Simulation summary

Compound; Space group; Case; Functional; Remark; Result
tetragonal W₂MoGe₂Si₄; I4mm; neutral W antisite on the Mo site, 36-atom cell; optB88-vdW; -; density of states within about 0.4 eV of the Fermi level 0.177 states/eV per atom
hexagonal YRuGa; P6̄m2; neutral Ru vacancy defect, 36-atom cell; HISS; -; density of states within about 0.4 eV of the Fermi level 0.509 states/eV per atom
trigonal Hf₂Ni₃CuAl₂; P3m1; Fe replacing Ni (next to 3 Al, 1 Cu, 4 Hf and 3 Ni), 16.7% Fe; r²SCAN+SOC; -; density of states within about 0.4 eV of the Fermi level 0.527 states/eV per atom
Ir3InAl2; P4/mmm; -; DFT (r2SCAN); doubtful; density of states within about 0.4 eV of the Fermi level 0.239 states/eV per atom
orthorhombic Co₅Ge; Cmmm; neutral O at an interstitial site, 36-atom cell; DFT-LDA; -; "density of states within about 0.4 eV of the Fermi level 1.316 states/eV per atom; spin polarisation near the Fermi level -39.27 %; net spin moment of the cell 36.44 μB; largest spin moment on one atom 1.504 μB"
hexagonal CaZn; P6₃/mmc; -; DFT (PBEsol); -; density of states within about 0.4 eV of the Fermi level 0.754 states/eV per atom
tetragonal TiPd₂; I4/mmm; Sn replacing Pd, 1 in 18; vdW-DF; -; density of states within about 0.4 eV of the Fermi level 0.578 states/eV per atom
MoSi2-type Ti₂Pd; -; La replacing Ti, 10% La; hybrid DFT (HSE06); -; density of states within about 0.4 eV of the Fermi level 0.600 states/eV per atom